Calculations on a Ge atom (bonded to 4 Ge at 2.45 to 2.50 Å; 3.2 Å from the defect's centre; 2.0 Å into the Ge from the interface) at interstitial H (charge +1; 4.1 Å into the Ge from the interface) in a stack of GeO2-on-germanium system with (001) substrate orientation with HSE (remark: one small model of the interface) yield a ground-state Ge partial charge from intrinsic atomic orbitals of -0.06 e. With HSE, we obtain for a Ge atom (bonded to 3 Si at 2.41 to 2.43 Å; 2.1 Å from the defect's centre; 1.9 Å into the Si0.5Ge0.5 from the interface) at a Si vacancy (charge -2; 0.7 Å into the Si0.5Ge0.5 from the interface) in a stack of Si0.5Ge0.5 grown pseudomorphically on Si(001) (remark: one small model of the interface) a ground-state Ge partial charge from intrinsic atomic orbitals of -0.30 e.